Computed values

TiMoN (I41md), (110) surface, 4.4 Å film; DFT-PBE; vacuum work function 3.19 eV
TiIrSi2 (Pmc2_1, #26), (010) face, slab thickness = 9.3 Å; DFT-r2SCAN; vacuum work function 4.79 eV
NaTiWO4 (P3m1), sheet, 1 layer; PBE+D3(BJ) (remark: doubtful); vacuum work function 6.59 eV
TaRe2 (I4/mmm, #139), (110) face, slab thickness = 6.7 Å; DFT-PBEsol; vacuum work function 4.72 eV
TaNbCN (Imm2, #44), (100) face, slab thickness = 4.5 Å; DFT-PBEsol; vacuum work function 3.76 eV
Mo2ReS5Se (Cm, #8), nanosheet, 1L; optB88-vdW (remark: doubtful); vacuum work function 4.46 eV
FeSi-type cobalt monosilicide, (001) face, slab thickness = 6.6 Å; WC; vacuum work function 4.47 eV [measured: CoSi (P213): work function = 4.87 eV (polycrystal)]
CoNiSi2 (Pmm2, #25), (110) face, slab thickness = 4.3 Å; DFT-PBEsol; vacuum work function 4.99 eV
SnGe (Fmmm), (100) surface, 8.2 Å film; MS2; vacuum work function 4.30 eV
TaWSi4 (Cmmm, #65), (010) face, slab thickness = 8.0 Å; r2SCAN+SOC; vacuum work function 4.33 eV
MnP-type palladium monosilicide (Pnma, #62), (010) face, slab thickness = 6.8 Å; PW91; vacuum work function 4.60 eV
CoNiGeSi (Pmc2_1, #26), (010) face, slab thickness = 5.8 Å; DFT-PBEsol; vacuum work function 4.37 eV